First-principles data

According to rev-vdW-DF2, decomposition of adsorbed Ru(PF3)5 to adsorbed Ru(PF3)4 and adsorbed PF3 on Ru(0001) with 5.0 preadsorbed O atoms per nm² (surface cell area 1.59 nm²) (remark: the barrier may be too high, as the path starts above the reactants' lowest state; further bonds break past the saddle) has a Ru-P bond length in the transition state (breaking bond) of 3.02 Å, a rigid-slab imaginary frequency at the first-order saddle point, given as a positive number of 133 1/cm, a net adsorbate charge at the transition state from Bader analysis of -0.24 e and a zero-point energy correction to the forward activation energy of -0.08 eV.